Simulation summary

We ran hybrid DFT (HSE06) on a Ge atom (bonded to 3 Si at 2.34 to 2.38 Å and 1 Ge at 2.42 Å; 2.4 Å from the defect's centre; 4.8 Å into the Si0.75Ge0.25 from the interface) at a Si vacancy (charge -1; spin moment 1 μB; 3.4 Å into the Si0.75Ge0.25 from the interface) in a stack of SiO2/Si0.75Ge0.25(001) strained to Si (remark: one small model of the interface; the alloy is an ordered stand-in; atoms move off their sites; a bond of the stack has broken; the defect has rebonded away from its first site) and found that its intrinsic-atomic-orbital (IAO) charge of Ge (ground state) is -0.08 e.